Simulation summary

r2SCAN run on NbCuSn (Pnma, orthorhombic) finished: imaginary part of the interband dielectric function at 3 eV = 15, imaginary part of the interband dielectric function at 5 eV = 13
r2SCAN run on BaSm2Ti3O10 (Cmcm) finished: energy spacing of the two uppermost valence bands = 0.08 eV